Q: What does HSE06+SOC give for rhombohedral Bi2Se3 (space group R-3m)?
A: The 900 K thermoelectric power (TEP) without doping is -40 μV K⁻¹.

Q: What does r²SCAN+SOC give for příbramite (CuSbSe2) (space group Pnma) (remark: The undoped crystal's own electrons and holes change the coefficient by 10 μV/K or more up to 10¹⁸ per cm³ at 600 K and up to 10²⁰ at 900 K, and the second set's often at heavier doping and lower temperature too. Those values, of which some even have their sign reversed, hang on the gap, and on giving electrons and holes the same relaxation time. r2SCAN usually makes a gap too narrow)?
A: The Sc (undoped, 300 K) is -767 μV K⁻¹.

Task: estimate the r²SCAN+SOC result for CdZn3O4 (space group P3m1) (remark: The undoped crystal's own electrons and holes change the coefficient by 10 μV/K or more up to 10¹⁸ per cm³ at 600 K and up to 10¹⁹ at 900 K, and the second set's often at heavier doping and lower temperature too. Those values, of which some even have their sign reversed, hang on the gap, and on giving electrons and holes the same relaxation time. r2SCAN usually makes a gap too narrow. HSE06 gives these bands a gap of 1.70 eV).
Answer: undoped a-axis Seebeck coefficient at 300 K -796 μV K⁻¹ and Sc (undoped, 300 K) -956 μV K⁻¹

Q: What does r²SCAN+SOC give for TiNb2O7 (space group Cm) (remark: The holes are so heavy that they may hop rather than move in bands, which the calculation assumes)?
A: The 900 K thermoelectric power (TEP) without doping is -800 μV K⁻¹.